First-principles data

Calculations on WZr₂SnS₈ [C2/m] with PET-OMAD-S (machine-learned potential) yield a frequency of the lowest Γ-point optical mode (negative values denote imaginary frequencies) of 48.76 1/cm.